Compound	Symmetry	System	Functional	Remark	Relative formation energy of F (most stable site = 0) [eV]
cubic Al	#225	fluorine-vacancy pair (F_i–v_Al)	PBEsol	not checked against measurements	0.00